{"compound": "gaseous NiCl2", "system": "10 Pa in 100 Pa of N2", "method": "ωB97M(2)//PBE0-D3(BJ)", "remark": "not checked against measurements; a ground state's spin is unsure", "log10 of the equilibrium fraction of formula units present as monomers at 100 °C": -3.6, "log10 of the equilibrium fraction of formula units present as monomers at 200 °C": -1.6, "log10 of the equilibrium fraction of formula units present as monomers at 300 °C": -0.4, "log10 of the equilibrium fraction of formula units present as monomers at 400 °C": 0.0}